Simulation summary

Calculations on Fe in an interstitial position paired with a substitutional Ga atom in Si (net spin moment: 4 μB for charge +1, 3 μB for charge 0) with DD-r²SCAN (remark: such values missed their lab check) yield a luminescence band width at 0 K for capture of an electron by the defect with charge +1 of 0.09 eV.
With DD-r²SCAN, we obtain for a P atom occupying a Si lattice site paired with a C atom occupying an O lattice site in α-quartz SiO2 (net spin moment: 2 μB for charge +1, 1 μB for charge 0) (remark: such values missed their lab check) a luminescence band width at 0 K for capture of an electron by the defect with charge +1 of 0.74 eV and a FWHM at 0 K of the luminescence from hole capture by a centre of charge 0 of 0.73 eV.
With HSE06, we obtain for Cu in an interstitial position paired with a La atom occupying a Hf lattice site in m-HfO2 (spin state with total moment 0 μB for defect charge +2 and 1 μB for defect charge +1, metastable form of the defect at charge +1) (remark: such values missed their lab check) a luminescence band width at 0 K for capture of an electron by the defect with charge +2 of 0.58 eV.
With HSE06, we obtain for a missing Ga atom paired with a Ca atom occupying a Ga lattice site in monoclinic Ga2O3 (on Ga bonded to 4 O at 1.84 Å on average and Ga bonded to 6 O at 2.00 Å on average, magnetization 2 μB per cell at charge 0 and 1 μB per cell at charge -1) (remark: the same atoms are lower as another defect; such values missed their lab check) a luminescence band width at 0 K for capture of an electron by the defect with charge 0 of 0.57 eV.
With HISS, we obtain for Ge on Ga's site next to interstitial N in wurtzite GaN [P63mc] (net spin 2 μB at charge +2 and 1 μB at charge +1) (remark: the pair isn't bound at some charges; such values missed their lab check) a luminescence band width at 0 K for capture of an electron by the defect with charge +2 of 0.55 eV.
With HISS, we obtain for a Mg atom occupying a Si lattice site paired with a Mg atom occupying a Si lattice site in 4H-SiC (one Si(h) and one Si(k) site, total magnetic moment 3 μB in charge state -1 and 2 μB in charge state -2, metastable configuration for charge -2) (remark: the spin is unsure; the pair isn't bound at some charges; such values missed their lab check) a luminescence band width at 0 K for capture of an electron by the defect with charge -1 of 0.48 eV and a FWHM at 0 K of the luminescence from hole capture by a centre of charge -2 of 0.42 eV.
With r²SCAN, we obtain for a Sr atom occupying an Al lattice site in AlN (net spin moment: 1 μB for charge 0, 0 μB for charge -1) (remark: such values missed their lab check) a luminescence band width at 0 K for capture of an electron by the defect with charge 0 of 0.47 eV.